formula; case; theory; Δz between the facing atomic planes of layers 1 and 2 (bottom layer = 1) [Å]; Δz between the facing atomic planes of layers 2 and 3 (bottom layer = 1) [Å]; Δz between the facing atomic planes of layers 3 and 4 (bottom layer = 1) [Å]
a 4-layer stack of MoSi2N4 in AbBcBbA BcCaCcB CaAbAaC BcCaCcB stacking; sites lettered from the bottom, anions in capitals; r2SCAN+rVV10; 2.991; 2.988; 2.991